First-principles data

| formula | case | theory | remark | z coordinate relative to the sheet's mid-plane [Å] |
|---|---|---|---|---|
| single Ga atom on freestanding monolayer 1H-MoSe2 with one Mo and three adjacent Se atoms removed from the upper face | where it lands from above | r2SCAN+rVV10 | this method missed its lab check | 2.50 |